HSE06 hybrid DFT predicts that the Sc–Y complex (Sc_Hf–Y_Hf) in ordered Hf0.5Zr0.5O2 (space group No. 7) (polar orthorhombic phase, Hf and Zr in alternate (001) planes, charge -1, spin 1/2, about C1 symmetry, nucleus: O with 1 Hf at 2.08 Å, 1 Sc at 2.19 Å, 1 Zr at 2.22 Å and 1 O at 2.33 Å, 2.33 Å from the atom with the most spin) (remark: this charge is never the stable one) has a p contribution to the site's PAW-sphere spin magnetisation of 0.345 electrons.

HSE06 hybrid DFT predicts that the Al–vacancy complex (Al_B–V_N) in hexagonal BN (at the measured lattice, charge 0, spin 1/2, about C2 symmetry, nucleus: N with 2 B at 1.41 to 1.43 Å and 1 Al at 1.79 Å, 2.9 Å from the atom with the most spin, mean of 2 alike) has a p contribution to the site's PAW-sphere spin magnetisation of 0.006 electrons.

HSE06 hybrid DFT gives the S–vacancy complex (S_O–V_O) in beta-Ga2O3 (charge +1, spin 1/2, on the O site with 3 Ga at a mean 1.91 Å and the O site with 3 Ga at a mean 1.91 Å, about C1 symmetry, nucleus: O with 4 Ga at 1.92 to 2.08 Å, 4.23 Å from the atom with the most spin) (remark: this charge is never the stable one) a p contribution to the site's PAW-sphere spin magnetisation of 0.014 electrons.

HSE06 hybrid DFT gives the Y–Y complex (Y_La–Y_La) in A-La2O3 (charge +1, spin 1/2, about Cs symmetry, nucleus: O with 2 Y at 2.28 Å, 1 O at 2.36 Å and 2 La at 2.50 to 2.74 Å, 2.36 Å from the atom with the most spin) a p contribution to the site's PAW-sphere spin magnetisation of 0.319 electrons.